First-principles data

formula & space group & case & functional & remark & result \\
\hline
monoclinic LaMgB5O10 & P21/c & - & HSE06 hybrid DFT & - & high-frequency relative permittivity 2.99; n 1.73; birefringence magnitude 0.032; normal-incidence reflectance below the band gap 0.071; α_e 15.1 Å³ per formula unit \\
hexagonal ZrAuGa & P-6m2 & - & r2SCAN meta-GGA & - & dimensionless electron–phonon coupling (EPC) strength λ 0.32; proportion of the total e-ph coupling strength λ carried by the three lowest-lying branches 20 %; superconducting transition temperature 0.00 K; anisotropic superconducting transition temperature 0.00 K; renormalized Sommerfeld coefficient γ_0(1 + λ_ep) 3.7 mJ/(K² mol of formula units); density of states at the Fermi level for both spins 0.39 per eV per atom \\
usovite (Ba2CaMgAl2F14) & - & - & r2SCAN meta-GGA & - & ΔE_f -4.07 eV per atom \\
Zn3In2Te6 & R3 & - & r²SCAN+rVV10 and r²SCAN & - & maximum longitudinal piezoelectric coefficient e_33* 0.16 C/m2; largest longitudinal piezoelectric modulus d 4.3 pC/N; maximum piezoelectric strain constant in shear 8.0 pC/N; absolute value of the hydrostatic piezoelectric modulus d_h 0.7 pC/N; maximum longitudinal piezoelectric voltage coefficient 42.6 mV m/N; max. coupling kt² 0.4 % \\
cubic CaCr2Al20 & Fd-3m & - & r2SCAN meta-GGA & - & F_vib including zero-point energy at 50 K 44 meV per atom; F_vib including zero-point energy at 100 K 42 meV per atom; F_vib including zero-point energy at 200 K 31 meV per atom; F_vib including zero-point energy at 298 K 10 meV per atom; F_vib including zero-point energy at 600 K -96 meV per atom; F_vib including zero-point energy at 1000 K -295 meV per atom \\
rhombohedral Bi2S3 & R-3c & holes & HSE06 with spin–orbit coupling & - & 900 K Seebeck coefficient when doped to 1e+18 carriers per cubic centimeter 417 μV K⁻¹; 900 K Seebeck coefficient when doped to 1e+19 carriers per cubic centimeter 346 μV K⁻¹; 900 K Seebeck coefficient when doped to 1e+20 carriers per cubic centimeter 161 μV K⁻¹; 900 K Seebeck coefficient when doped to 1e+21 carriers per cubic centimeter 54 μV K⁻¹ \\
monoclinic CdSiAsP & Cc & holes & HSE06 with spin–orbit coupling & - & 900 K Seebeck coefficient when doped to 1e+18 carriers per cubic centimeter 668 μV K⁻¹; 900 K Seebeck coefficient when doped to 1e+19 carriers per cubic centimeter 472 μV K⁻¹; 900 K Seebeck coefficient when doped to 1e+20 carriers per cubic centimeter 291 μV K⁻¹; 900 K Seebeck coefficient when doped to 1e+21 carriers per cubic centimeter 145 μV K⁻¹ \\
M-LiTa3O8 & - & Ta 4f core level, reference: tantalum, in space group 229 & r2SCAN meta-GGA & - & binding energy E_B (E_VBM = 0) 23.44 eV; core-level ΔE_b 1.84 eV; initial-state term of the binding energy shift ΔE_B -0.02 eV; screening contribution to the core-level shift 1.86 eV \\
trigonal LiPdGaF6 & P-31c & - & r2SCAN meta-GGA & - & d_NN(Ga–F) 1.89 Å; d_NN(Li–F) 1.99 Å; d_NN(Pd–F) 2.19 Å \\
monoclinic Pd7Se2 & P21/c & - & r2SCAN meta-GGA & without LO-TO splitting & highest Γ-point phonon frequency 222 cm-1 \\
monoclinic Mg(NO3)2·2H2O & P21/c & holes & r²SCAN with spin–orbit coupling & The holes are so heavy that they may hop rather than move in bands, which the calculation assumes & 900 K Seebeck coefficient when doped to 1e+18 carriers per cubic centimeter 870 μV K⁻¹; 900 K Seebeck coefficient when doped to 1e+19 carriers per cubic centimeter 671 μV K⁻¹; 900 K Seebeck coefficient when doped to 1e+20 carriers per cubic centimeter 473 μV K⁻¹; 900 K Seebeck coefficient when doped to 1e+21 carriers per cubic centimeter 273 μV K⁻¹ \\
rhombohedral WMoF6 & R-3 & calculated at 300 K & r²SCAN+U & - & lattice thermal conductivity along the a axis within a single 100 nm grain 4.4 W/(m·K); grain-interior phonon thermal conductivity parallel to b at 100 nm grain size 4.4 W/(m·K); grain-interior phonon thermal conductivity parallel to c at 100 nm grain size 6.9 W/(m·K) \\